Relaxed structures from a DFT study of the 180° domain wall on (010) in polar orthorhombic (Pca21) Hf0.806Ti0.194O2

They can include metastable forms and reference structures, such as a clean host or a free molecule. Learned potentials proposed many of the starting structures, and made any amorphous part.

The alloy with the wall at one place (Hf58O144Ti14), relaxed in r2SCAN+rVV10:
216
Lattice="5.0023 5.2153 0 -5.0023 5.2153 0 -0.1471 -0.1209 44.819" pbc="T T T"
O -1.148 1.564 0.113
O 1.528 3.65 0.155
O 1.53 8.821 0.219
Hf -2.359 5.177 1.199
Hf 2.751 5.193 1.193
Hf 0.229 7.632 1.231
Hf 0.258 2.475 1.279
O -0.637 5.866 2.16
O 1.835 6.892 2.279
O -0.575 0.655 2.371
O -3.106 6.955 2.364
O -0.912 8.585 2.628
O -0.897 3.346 2.696
O 1.66 4.284 2.711
O -3.393 4.333 2.79
Ti 2.615 2.789 3.694
Hf -0.007 4.967 3.802
Ti 0.088 10.184 3.832
Hf -2.501 2.681 3.869
O -1.356 6.627 4.696
O -1.256 1.383 4.846
O 1.219 6.269 4.823
O -3.833 6.079 4.925
O 3.821 4 5.03
O 1.337 3.602 5.051
O -1.255 4.005 5.193
O 1.263 8.858 5.189
Hf 0.073 2.328 6.119
Ti -2.528 5.259 6.14
Hf 2.535 5.269 6.098
Hf -0.069 7.548 6.08
O -0.796 5.791 7.068
O -3.157 6.961 7.09
O 4.232 5.854 7.18
O 1.695 6.962 7.178
O -3.159 4.426 7.695
O -0.65 3.179 7.823
O 1.777 4.373 7.753
O -0.723 8.45 7.763
Hf -2.446 2.638 8.742
Hf 0.022 4.978 8.743
Hf 2.509 2.661 8.767
Hf 0.023 10.164 8.767
O -3.728 6.309 9.738
O -1.228 1.308 9.836
O -1.209 6.545 9.757
O 1.291 6.284 9.852
O 1.288 3.697 10.146
O -1.208 3.952 10.127
O 1.3 8.894 10.08
O -1.21 9.144 10.141
Hf 0.007 2.37 11.139
Hf -2.493 5.279 11.093
Hf 0.029 7.577 11.124
Hf 2.535 5.249 11.175
O -3.255 7.007 12.108
O 4.301 5.807 12.246
O -0.8 5.892 12.166
O 1.749 7.003 12.302
O -3.301 4.41 12.725
O -0.785 8.442 12.739
O -0.833 3.223 12.761
O 1.668 4.419 12.781
Ti -2.446 2.739 13.711
Hf 2.487 2.682 13.74
Ti 0.083 10.068 13.67
Hf -0.029 5.014 13.793
O 0.81 0.881 14.889
O 3.687 4.159 14.916
O 1.167 8.679 14.879
O -1.396 4.103 14.963
O -1.619 6.65 15.039
O 3.257 6.759 14.964
O 1.113 3.499 15.053
O 0.82 6.114 15.234
Hf -0.354 2.522 16.161
Hf 2.293 5.034 16.175
Hf -2.77 5.074 16.169
Hf -0.203 7.79 16.169
O -1.944 3.322 17.187
O 3.125 3.325 17.211
O 0.598 9.541 17.175
O 0.623 4.373 17.426
O 0.805 1.675 17.616
O 3.306 6.013 17.625
O -1.718 5.904 17.741
O 0.664 6.959 17.807
Ti -0.145 5.329 18.747
Hf -0.115 0.052 18.792
Hf -2.628 7.611 18.811
Hf 2.368 7.605 18.806
O -1.299 4.025 19.747
O 3.63 3.987 19.844
O 1.146 8.921 19.798
O 1.175 3.639 19.951
O -1.39 1.356 20.118
O -3.894 6.294 20.104
O 1.077 6.261 20.118
O -1.402 6.597 20.162
Hf -2.568 5.008 21.112
Hf -0.117 2.665 21.182
Hf 2.345 4.989 21.176
Hf -0.12 7.901 21.154
O -1.907 3.249 22.085
O -4.358 4.438 22.109
O 0.554 4.482 22.276
O -1.9 8.441 22.264
O 3.249 5.884 22.745
O 0.775 1.859 22.809
O -1.803 5.873 22.812
O 0.678 7.029 22.777
Ti -0.163 5.421 23.699
Hf 0.005 0.093 23.793
Ti -2.56 7.594 23.808
Hf 2.462 7.562 23.772
O -1.138 4.03 24.706
O 1.379 3.581 24.842
O -3.708 3.727 24.752
O 3.79 3.982 24.779
O -1.294 1.354 25.129
O -3.771 6.298 25.138
O 1.146 6.253 25.056
O -1.33 6.638 25.063
Hf 0.024 2.671 26.11
Hf -2.44 4.995 26.095
Hf 2.48 4.969 26.081
Hf -0.009 7.914 26.077
O -1.81 3.207 27.018
O -4.22 4.406 27.117
O -1.752 8.475 27.12
O 0.672 4.461 27.183
O 0.706 6.998 27.746
O 0.783 1.812 27.761
O -1.674 5.836 27.796
O 3.259 5.833 27.753
Hf 0.022 0.077 28.749
Ti 0.044 5.338 28.71
Hf 2.496 7.573 28.718
Hf -2.413 7.576 28.793
O -1.188 4.008 29.639
O 1.302 3.731 29.697
O 1.259 8.878 29.785
O -1.201 9.138 29.793
O 1.249 6.28 29.998
O -1.242 1.355 30.091
O -3.715 6.334 30.089
O -1.168 6.604 30.201
Hf 0.032 2.739 31.009
Hf 2.5 4.995 31.04
Hf -2.46 4.982 31.052
Ti 0.032 7.954 31.074
O -1.755 3.26 32.019
O -4.363 4.435 31.997
O 0.687 4.491 32
O -1.784 8.421 32.174
O 0.699 7.101 32.589
O 0.769 1.884 32.719
O 3.199 5.872 32.716
O -1.885 5.844 32.78
Ti -2.544 7.558 33.607
Hf -0.005 0.133 33.699
Hf -2.477 2.4 33.697
Hf 0.025 5.354 33.679
O 1.346 3.746 34.583
O -3.752 3.768 34.635
O -1.205 3.992 34.652
O 3.765 4.126 34.808
O -1.234 1.432 35.035
O 1.28 6.355 35.044
O -1.27 6.673 34.951
O -3.744 6.387 35.055
Hf 0.086 2.759 35.959
Hf -2.477 5.034 35.967
Ti 2.51 5.012 36.014
Hf -0.054 7.993 35.986
O 0.768 4.537 36.928
O -1.712 3.325 37.021
O 3.151 3.323 36.986
O -4.225 4.474 37.023
O -1.788 5.93 37.631
O 3.149 5.87 37.56
O 0.684 1.89 37.711
O 0.646 7.149 37.705
Hf 0.003 0.143 38.645
Hf -2.551 2.459 38.609
Hf -0.021 5.356 38.626
Hf -2.514 7.636 38.663
O 1.194 3.778 39.627
O 3.727 4.005 39.602
O -3.762 3.817 39.706
O -1.319 4.069 39.693
O -1.281 1.412 39.927
O 1.22 6.385 40.006
O -1.272 6.599 40
O -3.752 6.339 40.091
Hf 2.485 5.032 40.943
Hf -0.07 2.747 40.988
Ti -2.522 5.037 40.951
Hf -0.022 7.96 40.991
O -1.804 8.518 41.947
O -1.829 3.378 41.986
O 0.792 4.423 42.035
O -4.292 4.516 42.133
O -1.889 5.894 42.464
O 3.246 5.936 42.581
O 0.666 7.099 42.639
O 0.565 1.924 42.705
Ti -0.168 0.15 43.523
Hf -0.176 5.287 43.54
Hf -2.623 7.662 43.568
Hf -2.56 2.441 43.656
O 3.859 4.085 44.599
O -1.21 3.98 44.716
O -3.834 6.055 44.805
O 1.238 6.062 44.783
O -1.328 6.671 44.792

The alloy with the wall at one place (Hf58O144Ti14), relaxed in r2SCAN+rVV10:
216
Lattice="5.0023 5.2153 0 -5.0023 5.2153 0 -0.1471 -0.1209 44.819" pbc="T T T"
O -1.29 6.82 0.016
O -1.253 1.583 0.134
O 1.419 3.652 0.219
O 1.407 8.829 0.266
Hf -2.454 5.184 1.215
Hf 2.653 5.199 1.2
Hf 0.184 2.431 1.311
Hf 0.16 7.593 1.277
O -0.686 5.806 2.167
O 1.787 6.884 2.298
O 4.383 5.81 2.363
O -3.156 6.949 2.382
O -0.917 8.529 2.707
O -0.905 3.297 2.755
O -3.404 4.325 2.837
O 1.669 4.287 2.775
Ti 2.573 2.764 3.737
Hf -0.04 4.946 3.83
Hf -2.536 2.661 3.902
Ti 0.046 10.16 3.857
O -1.376 6.588 4.721
O -1.269 1.342 4.845
O 1.198 6.255 4.839
O -3.846 6.067 4.931
O 1.308 3.588 5.087
O 3.794 3.964 5.071
O -1.28 3.968 5.222
O 1.236 8.851 5.219
Hf 0.058 2.29 6.132
Hf 2.519 5.251 6.119
Hf -0.081 7.522 6.104
Ti -2.537 5.242 6.152
O -0.783 5.76 7.08
O -3.153 6.942 7.102
O 4.239 5.817 7.192
O 1.714 6.954 7.179
O -3.141 4.407 7.718
O -0.633 3.151 7.84
O 1.798 4.352 7.778
O -0.7 8.419 7.798
Hf -2.429 2.616 8.761
Hf 0.031 4.945 8.757
Hf -2.477 7.846 8.786
Hf 0.044 10.143 8.787
O -1.188 1.282 9.842
O -3.696 6.284 9.757
O 1.319 6.271 9.83
O -1.184 6.507 9.758
O -1.185 3.907 10.148
O 1.325 8.885 10.103
O 1.307 3.687 10.155
O -1.185 9.102 10.171
Hf -2.45 5.251 11.117
Hf 0.07 7.539 11.121
Hf 0.057 2.345 11.163
Hf 2.567 5.239 11.156
O -0.665 5.811 12.116
O -3.121 7.023 12.082
O -0.568 0.517 12.204
O 1.905 7.034 12.209
O -0.764 3.173 12.808
O -3.202 4.379 12.795
O 1.772 4.377 12.775
O -0.643 8.409 12.796
Ti 0.127 10.05 13.681
Ti -2.461 2.647 13.774
Hf 2.554 2.674 13.77
Hf 0.004 4.928 13.795
O -1.359 1.425 14.73
O -3.834 6.232 14.681
O 1.222 6.285 14.74
O -1.267 6.527 14.803
O 1.329 8.848 15.037
O -1.14 9.213 15.036
O 1.31 3.675 15.123
O -1.218 3.934 15.145
Hf -0.021 2.338 16.061
Hf -2.536 5.259 16.058
Hf 2.527 5.292 16.054
Hf 0.051 7.572 16.088
O -3.201 7.006 17.048
O 1.835 7.045 17.04
O 4.298 5.83 17.057
O -0.674 5.791 17.199
O -3.252 4.4 17.715
O -0.746 8.445 17.723
O -0.656 3.229 17.769
O 1.738 4.445 17.756
Hf -2.49 2.692 18.729
Hf 2.495 2.665 18.74
Ti 0.047 4.905 18.656
Hf -0.001 10.178 18.75
O 1.173 6.281 19.633
O -1.263 1.327 19.694
O -3.749 6.304 19.769
O -1.291 6.584 19.809
O -1.199 3.993 20.015
O 1.263 3.695 20.076
O 3.763 3.947 20.086
O 1.27 8.919 20.081
Hf 2.445 5.293 21.012
Hf -0.005 2.364 21.06
Hf -2.454 5.273 21.09
Hf -0.018 7.579 21.078
O 1.768 7.033 21.991
O 4.208 5.87 22.058
O -0.7 5.816 22.181
O -3.252 7.021 22.242
O -0.807 3.257 22.641
O -3.343 4.431 22.681
O 1.736 4.394 22.673
O -0.818 8.417 22.755
Ti 0.072 4.831 23.585
Hf -2.556 2.721 23.667
Ti 2.551 2.751 23.655
Hf -0.038 10.252 23.721
O 0.947 6.188 24.596
O -1.465 1.488 24.826
O 1.2 3.524 24.837
O -1.27 4.222 24.858
O 3.65 4.142 24.992
O -1.676 6.835 24.994
O 1.179 8.804 25.019
O -4.051 6.118 25.059
Hf 2.234 5.287 25.991
Hf -0.074 2.485 26.127
Hf -0.265 7.784 26.097
Hf -2.607 5.16 26.18
O 1.249 6.846 27.039
O 0.957 4.214 27.22
O -1.449 3.483 27.286
O 3.629 6.121 27.352
O 1.192 1.566 27.47
O -3.844 4.183 27.541
O -1.366 8.71 27.529
O -1.28 6.099 27.578
Ti -0.114 4.93 28.542
Hf 2.268 7.716 28.558
Hf 4.8 5.146 28.654
Hf -2.488 7.6 28.819
O 1.057 6.02 29.481
O -1.422 4.114 29.718
O 1.083 3.518 29.757
O 3.563 4.088 29.95
O -1.546 1.455 29.968
O -3.977 6.189 29.987
O 1.023 8.625 29.977
O -1.432 6.739 30.338
Hf -0.263 2.667 31.039
Hf 2.153 5.118 31
Hf -2.705 5.028 31.107
Ti -0.325 8.101 31.234
O 0.428 4.526 31.968
O -1.951 3.325 32.083
O 0.457 9.704 32.099
O 2.993 3.335 32.301
O 0.538 7.08 32.544
O 3.031 5.962 32.646
O 0.589 1.903 32.712
O -2.089 5.903 32.815
Hf -0.247 0.188 33.743
Ti 2.233 2.387 33.657
Hf -0.204 5.372 33.677
Hf 2.29 7.659 33.709
O 1.11 3.775 34.594
O -1.43 4.044 34.691
O 1.021 9.013 34.671
O 3.541 4.192 34.868
O -1.46 1.496 35.037
O 1.058 6.374 35.046
O -1.483 6.724 34.979
O 1.033 1.212 35.086
Hf -0.134 2.802 35.989
Hf -2.691 5.079 35.996
Hf -0.269 8.031 36.023
Ti 2.288 5.066 36.051
O 2.945 3.362 37.022
O 0.568 4.574 36.955
O -1.913 3.371 37.051
O -4.426 4.512 37.054
O 2.963 5.914 37.58
O 0.494 1.933 37.737
O -1.974 5.968 37.656
O 0.464 7.186 37.727
Hf 2.27 7.715 38.639
Hf -0.175 0.186 38.674
Hf 2.304 2.458 38.692
Hf -0.204 5.397 38.656
O 3.555 4.044 39.625
O 1.019 3.819 39.653
O -1.492 4.108 39.721
O 1.067 9.073 39.73
O -1.453 1.456 39.949
O 1.048 6.423 40.031
O -1.443 6.64 40.025
O 1.078 1.162 40.12
Hf -0.231 2.78 41.02
Ti -2.686 5.074 40.98
Hf 2.323 5.073 40.964
Hf -0.185 7.996 41.017
O 3.043 3.347 41.969
O -1.984 3.421 42.01
O 0.638 4.465 42.052
O -4.43 4.56 42.146
O -2.027 5.941 42.487
O 3.117 5.986 42.585
O 0.434 1.977 42.738
O 0.526 7.149 42.666
Ti -0.3 0.193 43.534
Hf 2.265 2.478 43.604
Hf -0.319 5.332 43.553
Hf 2.322 7.685 43.684
O 3.724 4.115 44.575
O -1.341 4.003 44.706
O -3.931 6.057 44.81
O 1.137 6.065 44.788

The alloy with the wall at one place (Hf58O144Ti14), relaxed in r2SCAN+rVV10:
216
Lattice="5.0023 5.2153 0 -5.0023 5.2153 0 -0.1471 -0.1209 44.819" pbc="T T T"
O -1.304 6.9 0.026
O -1.266 1.657 0.14
O 1.401 3.695 0.243
O 1.377 8.872 0.284
Hf -2.471 5.222 1.21
Hf 2.637 5.241 1.183
Hf 0.201 2.442 1.325
Hf 0.172 7.602 1.295
O -0.679 5.8 2.154
O 4.392 5.804 2.347
O 1.794 6.89 2.302
O -3.15 6.956 2.39
O -0.895 8.528 2.73
O -0.893 3.292 2.768
O -3.387 4.332 2.846
O 1.691 4.299 2.783
Ti 2.582 2.778 3.748
Hf -0.04 4.946 3.826
Ti 0.046 10.156 3.848
Hf -2.529 2.664 3.913
O -1.373 6.577 4.718
O -1.267 1.329 4.843
O 1.203 6.249 4.839
O -3.845 6.052 4.936
O 1.309 3.581 5.091
O -1.206 9.168 5.079
O -1.276 3.958 5.225
O 1.239 8.841 5.23
Hf 0.063 2.271 6.132
Hf 2.518 5.238 6.123
Hf -0.08 7.504 6.104
Ti -2.539 5.222 6.158
O -0.779 5.74 7.082
O -3.151 6.92 7.103
O 4.241 5.796 7.194
O 1.715 6.934 7.182
O -3.136 4.384 7.726
O -0.632 3.125 7.84
O 1.802 4.327 7.782
O -0.698 8.393 7.802
Hf -2.426 2.585 8.766
Hf 0.031 4.915 8.756
Hf -2.473 7.816 8.79
Hf 0.043 10.113 8.789
O -1.189 1.246 9.845
O -3.694 6.25 9.759
O 1.321 6.235 9.832
O -1.184 6.471 9.762
O 1.325 8.849 10.106
O 1.308 3.651 10.157
O -1.183 3.87 10.15
O -1.183 9.065 10.175
Hf -2.45 5.209 11.121
Hf 0.071 7.497 11.122
Hf 0.06 2.304 11.162
Hf 2.566 5.197 11.161
O -0.662 5.763 12.117
O -3.122 6.977 12.085
O 4.436 5.685 12.204
O 1.904 6.986 12.213
O -0.765 3.12 12.81
O -3.202 4.331 12.798
O 1.773 4.325 12.777
O -0.644 8.359 12.799
Ti 0.125 9.998 13.68
Ti -2.458 2.59 13.779
Hf 0.002 4.87 13.795
Hf -2.447 7.834 13.775
O -1.358 1.36 14.73
O -3.834 6.171 14.683
O 1.223 6.221 14.742
O -1.269 6.462 14.802
O 1.329 8.785 15.039
O -1.14 9.149 15.039
O 1.307 3.613 15.125
O -1.218 3.867 15.147
Hf -0.021 2.271 16.062
Hf -2.537 5.19 16.061
Hf 2.524 5.222 16.058
Hf 0.053 7.503 16.083
O -3.196 6.938 17.04
O 1.835 6.973 17.043
O 4.303 5.757 17.054
O -0.667 5.712 17.194
O -3.249 4.324 17.72
O -0.748 8.366 17.718
O -0.656 3.153 17.779
O 1.739 4.368 17.761
Hf -2.491 2.608 18.736
Ti 0.038 4.831 18.662
Hf -2.509 7.799 18.74
Hf -0.009 10.09 18.745
O 1.185 6.193 19.639
O -1.267 1.23 19.688
O -3.75 6.227 19.741
O -1.276 6.476 19.787
O -1.205 3.888 20.035
O 1.257 3.617 20.081
O 1.26 8.838 20.084
O -1.247 9.058 20.078
Hf -0.001 2.268 21.05
Hf 2.45 5.189 21.016
Hf -2.464 5.19 21.075
Hf -0.015 7.476 21.076
O 4.264 5.733 22.011
O 1.805 6.945 21.985
O -0.65 5.68 22.158
O -3.189 6.959 22.153
O -0.751 3.14 22.687
O -3.299 4.317 22.681
O 1.74 4.312 22.715
O -0.831 8.3 22.737
Ti 0.087 4.735 23.596
Hf -2.536 2.611 23.675
Ti -2.501 7.791 23.699
Hf -0.07 10.085 23.697
O 1.04 6.135 24.594
O -3.875 6.163 24.72
O 3.64 6.466 24.668
O -1.474 6.603 24.772
O 1.262 3.505 24.922
O -1.197 3.939 24.971
O 1.229 8.795 25.029
O -1.285 9.1 25.053
Hf -0.045 2.27 26.024
Hf -2.56 5.188 25.997
Hf 2.366 5.18 25.951
Hf -0.106 7.513 26.025
O 1.681 6.905 26.924
O 4.073 5.779 27.061
O -3.361 6.839 27.1
O -0.835 5.757 27.167
O 1.581 4.196 27.535
O -3.376 4.264 27.615
O -0.846 3.112 27.661
O -0.824 8.331 27.708
Ti 0.028 4.795 28.498
Hf 2.34 7.773 28.632
Hf -0.019 10.167 28.616
Hf -2.545 7.763 28.747
O 1.082 6.098 29.428
O -3.856 6.248 29.707
O -1.396 4.267 29.753
O 1.105 3.574 29.9
O 3.543 4.197 29.876
O -1.508 1.532 30.014
O 1.036 8.71 29.977
O -1.442 6.902 30.323
Hf 2.165 5.233 30.975
Hf -0.353 2.831 31.1
Hf -2.705 5.22 31.073
Ti -0.379 8.204 31.221
O -4.577 4.704 32.014
O 0.416 4.707 31.986
O -1.998 3.52 32.104
O 2.999 3.506 32.293
O 3.015 6.138 32.633
O 0.503 7.266 32.569
O 0.603 2.053 32.689
O -2.092 6.084 32.802
Hf -0.262 0.322 33.704
Ti 2.238 2.546 33.663
Hf -0.223 5.526 33.678
Hf 2.269 7.798 33.718
O 1.092 3.917 34.594
O 0.997 9.164 34.649
O -1.448 4.185 34.686
O 3.519 4.317 34.84
O -1.472 1.622 35.03
O -1.504 6.863 34.986
O 1.018 1.353 35.06
O 1.043 6.522 35.051
Hf -0.154 2.933 35.98
Hf -2.714 5.22 35.982
Ti 2.272 5.191 36.037
Hf -0.281 8.171 36.015
O 0.551 4.703 36.947
O -1.941 3.498 37.037
O 2.928 3.492 37.01
O -4.448 4.646 37.038
O 2.943 6.038 37.571
O 0.475 2.058 37.724
O -1.997 6.089 37.651
O 0.438 7.315 37.723
Hf -0.225 5.518 38.647
Hf 2.253 7.833 38.625
Hf -0.195 0.309 38.666
Hf 2.288 2.579 38.68
O 0.998 3.933 39.642
O 3.538 4.158 39.612
O -3.954 3.976 39.718
O -1.51 4.22 39.71
O -1.472 1.571 39.938
O 1.029 6.539 40.023
O -1.464 6.754 40.015
O 1.059 1.279 40.11
Hf 2.302 5.181 40.949
Hf -0.248 2.887 41.016
Ti -2.707 5.178 40.961
Hf -0.203 8.106 41.01
O -2.01 3.526 41.998
O 3.015 3.451 41.95
O 0.617 4.573 42.038
O -4.452 4.666 42.129
O -2.052 6.052 42.474
O 3.1 6.098 42.567
O 0.415 2.085 42.74
O 0.499 7.256 42.665
Ti -0.323 0.292 43.517
Hf -0.356 5.428 43.53
Hf 2.264 2.572 43.599
Hf -2.693 2.554 43.678
O 3.68 4.201 44.52
O -1.386 4.087 44.66
O -3.939 6.105 44.795
O 1.128 6.113 44.767
